Calculated properties

tetragonal TaNbMn2 (P4/mmm) by r²SCAN -> per-atom electron population of the occupied Ta(5d) states 4.0, tantalum 5d band centre (filled states only, Fermi level at zero) -2.88 eV, per-atom electron population of the occupied Nb(4d) states 4.3, niobium 4d band centre (filled states only, Fermi level at zero) -2.82 eV, per-atom electron population of the occupied Mn(3d) states 5.9, manganese 3d band centre (filled states only, Fermi level at zero) -1.95 eV